Formula & Case & Method & Remark & Transition-state Hf–N distance (reacting atoms) [Å] & Transition-state N–Cu distance (reacting atoms) [Å] \\
\hline
Cu(111) (clean surface) & reaction Hf(NEtMe)4 → Hf(NEtMe)3* + NEtMe* (Hf(NEtMe)4 = tetrakis(ethylmethylamido)hafnium) at a full inhibitor layer of acetic acid (bound by AcOH → C2H3O2* + ½ H2; 6.7 per nm²), less one molecule per cell,, 1.48 nm² cell & r2SCAN+rVV10 & the inhibitors move aside, over an unknown barrier & 3.03 & 3.07 \\